HSE06 gives the point defect Pd_i in GaP (gallium phosphide) (remark: a lower state may be missing; a further charge may be stable; a charge may not be stable; this method missed its lab check) a highest stable charge of 1 e and a lowest stable charge of 0.00 e.
RPBE predicts that LaCu2Si2 (space group I4/mmm) (remark: not checked against measurements) has a product ρλ of resistivity and mean free path (constant mean free path, along a) of 17.0 ×10⁻¹⁶ Ω m², a product ρλ of resistivity and mean free path (constant mean free path, along c) of 14.9 ×10⁻¹⁶ Ω m² and a product ρλ of resistivity and mean free path (constant mean free path, averaged over directions) of 16.2 ×10⁻¹⁶ Ω m².
HSE06 gives the point defect Au_Hf in HfZrO4 (hafnium zirconium oxide) (space group No. 7) (polar orthorhombic phase, Hf and Zr in alternate (001) planes, charge 0, spin 1/2, about C1 symmetry, nucleus: Au with 5 O at 2.00 to 2.20 Å, part of the defect, 2.2 Å from the atom with the most spin) (remark: transition-metal guests' couplings missed their lab check; the orbital term is left out, and may be large) a principal ¹⁹⁷Au hyperfine value (smallest in size) of 4.15 MHz, a principal ¹⁹⁷Au hyperfine value (middle in size) of -6.77 MHz, a principal ¹⁹⁷Au hyperfine value (largest in size) of 46.3 MHz and a core-polarization part of the isotropic ¹⁹⁷Au hyperfine coupling of -54.6 MHz.
one-shot HSE06 on r2SCAN+rVV10 orbitals and geometries gives a freestanding (101)-oriented tetragonal HfO2 (P42/nmc) thin film with a thickness of 6 cation layers (indexed on a 3.6 × 3.6 × 5.2 Å cell, with 2 H2O taken up on each face, doped with 1 Al for Hf and 1 interstitial H per 45 Å² cell, dopants in the middle layers) (remark: not checked against measurements; the doped film is only metastable; sensitive to the arrangement of H; the k-mesh can miss a band edge) an ionisation energy (face with the higher vacuum level before doping) of 7.64 eV, an ionisation energy (face with the lower vacuum level before doping) of 7.35 eV, an electron affinity (face with the higher vacuum level before doping) of 1.75 eV, an electron affinity (face with the lower vacuum level before doping) of 1.47 eV and a calculated band gap (counting any surface states) of 5.88 eV.
transition-state theory on PBEsol with r2SCAN+rVV10's prefactor predicts that a single Fe adatom on Ta(110) (remark: the same calculation in r2SCAN+rVV10 missed its lab check on barriers; functionals disagree on its spin) has a rate per path of hopping in the easiest direction (25 °C) of 1200 s⁻¹, a rate per path of hopping in the easiest direction (100 °C) of 86000 s⁻¹, a rate per path of hopping in the easiest direction (250 °C) of 1.2e+07 s⁻¹ and a rate per path of hopping in the easiest direction (400 °C) of 1.8e+08 s⁻¹.
PBEsol on HSE06 geometries predicts that C_O–La_Hf in o-HfO2 (space group No. 29) (charge 0, spin 1/2, on the O site with 4 Hf at a mean 2.18 Å, about C1 symmetry, nucleus: La with 7 O at 2.28 to 2.77 Å and 1 C at 2.58 Å, part of the defect, 2.58 Å from the atom with the most spin) (remark: the electron may be partly the host's own; the isotropic part lacks core polarization) has an isotropic ¹³⁹La hyperfine coupling a of -12.7 MHz and an axial ¹³⁹La hyperfine coupling b (A∥ = a + 2b) of 7.63 MHz.
r2SCAN ΔSCF predicts that an added O atom (bonded to 2 Ti at 1.81 to 1.82 Å with an angle of 102°; 1.8 Å into the amorphous Ta2O5 from the electrode's outer plane) at interstitial O (1.8 Å into the amorphous Ta2O5 from the electrode's outer plane) in a stack of TiN(001)/a-Ta2O5/TiN(001) (+5.2 O/nm²) (remark: atoms' shifts narrowly missed their lab check; one small model of the interface; includes a wider rearrangement of the stack; atoms move off their sites; the oxide's binding energies are probably too high) has a core-level O 1s binding energy (from the Fermi level, calibrated to one measured line) of 529.45 eV.
r²SCAN gives F_O–N_O in bixbyite Y2O3 (in the q = 0 charge state) (remark: such values missed their lab check) an initial-state O 1s binding-energy shift from the perfect crystal (one atom 4.2 Å from the defect's centre) of 0.14 eV, an initial-state O 1s binding-energy shift from the perfect crystal (one atom 4.4 Å from the defect's centre) of -0.13 eV, an initial-state O 1s binding-energy shift from the perfect crystal (one atom 5.3 Å from the defect's centre) of 0.21 eV and an initial-state O 1s binding-energy shift from the perfect crystal (one atom 5.5 Å from the defect's centre) of 0.18 eV.
HSE06 on r2SCAN+rVV10 geometries gives wurtzite AlN co-doped with Mg (6.25% of cation sites) and W (2.08% of cation sites) (unstressed, disorder represented by a single Al44Mg3WN48 quasirandom cell) (remark: this method missed its lab check) a calculated band gap (counting any defect levels) of 2.95 eV.
r2SCAN+rVV10 gives the reaction Si-O + CH3OH → Si-OCH3 + H-O of one molecule with one Si-O bond in Si32C16O48H32 model of organosilicate glass (SiCOH) in which one bridge in four is CH2 (attack on Si bonded to 3 O and 1 C, cleaving one typical 1.62 Å bond to O that bridges 2 Si at 133°) (remark: the glass is a bond-switching model; the highest of 2 saddles) a zero-point correction to the transition-state energy (relative to the free gas and the empty glass) of 0.01 eV.
r2SCAN on HSE06 geometries predicts that N_C–Si_C in 4H-SiC (4H polytype, charge 0, spin 1/2, on the hexagonal site of C and the quasi-cubic site of C, about Cs symmetry, nucleus: Si with 3 C at 1.87 to 1.90 Å and 1 N at 1.88 Å, 2.78 Å from the atom with the most spin) (remark: this charge is never the stable one) has a net spin on the atom (in its Voronoi cell) of 0.095 electrons.
ωB97X-D3(BJ) predicts that the gas-phase oxidative addition Pt(PF3)3 + CH3CH2I → Pt(C2H5)I(PF3)3 has a Hirshfeld charge on the Pt in the first reactant of -0.03 e, a C-I distance (reacting bond in the second reactant) of 2.13 Å, a C-I Mayer bond order (reacting bond in the second reactant) of 1.03 and a Hirshfeld charge on the C at the reaction site in the second reactant of -0.08 e.
PBEsol on HSE06 geometries gives Si-site vanadium in beta-Si3N4 (charge 0, spin 1/2, about Cs symmetry, nucleus: V with 4 N at 1.84 to 1.87 Å, part of the defect and with the most spin) (remark: not checked against measurements) a quadrupole coupling eQVzz/h of ⁵¹V of 5.14 MHz.
RPBE//r2SCAN+rVV10 predicts that the etch step (*O)2SiF2 + HF(g) → (*O)SiF3 + *OH (HF breaking the Si-O back bond, with a neighbouring group of the surface as the proton's relay; once the site has reacted with 1 HF) on α-quartz SiO2(10-10) surface with 7.6 vicinal Si-OH groups per nm² (in-plane cell area of 1.31 nm²) (remark: r2SCAN+rVV10 missed its lab check on barriers) has an activation barrier (from the adsorbed state) of 1.62 eV, a transition-state energy (relative to the separated reactants) of 1.17 eV and a reverse barrier of 1.39 eV.
r2SCAN on r2SCAN+rVV10 geometries predicts that a Si atom (in C5H16NSi2; bonded to N and 2 C, and to Pt of the surface) of reacted SiMe3(NHSiMe3) (split into C5H16NSi2 (on Pt) and CH3 (on Pt)) on clean Pt(111) (areal coverage of 0.94 per square nanometer) (remark: other products may be lower) has a Bader charge of Si (ground state) of 2.65 e, a Bader charge of Si (with the core hole, counting its charge) of 1.67 e and an adsorbate's gain of Bader electrons with the core hole (which overstates the charge transfer) of 1.18.
HSE06 predicts that Mg on Al's site next to Zn on Al's site in α-Al2O3 (space group R-3c) (charge -1, spin 1/2, about C1 symmetry, nucleus: O with 3 Al at 1.83 to 1.94 Å and 1 Zn at 1.92 Å, 3.92 Å from the atom with the most spin) (remark: HSE06, which gave the structure, may spread the hole too far) has a net p spin on the atom (in its PAW sphere) of 0.057 electrons.